| formula | symmetry | method | result |
|---|---|---|---|
| Pd7Yb4Ge6 | Im-3m, #229 | r2SCAN | E_form -0.81 eV per atom |
| Sn2P2S6 | Pc | r2SCAN | magnetic moment per atom 0.00 μB per atom |